{"compound": "NaCaLuH6", "space_group": "P-6", "method": "PET-OMat-S+D3(BJ) (machine-learned potential)", "formation enthalpy [eV atom⁻¹]": -0.60}